Calculated properties

cubic RuAl (space group Pm-3m), pair of carbon interstitials, CsCl-type structure, 108-site supercell, separation 3.06 Å, 2 shared host neighbours, each C with 2 Al and 4 Ru neighbours
functional: DFT-r2SCAN
remark: not checked against measurements
binding energy of the complex (positive if association is favoured): -0.213 eV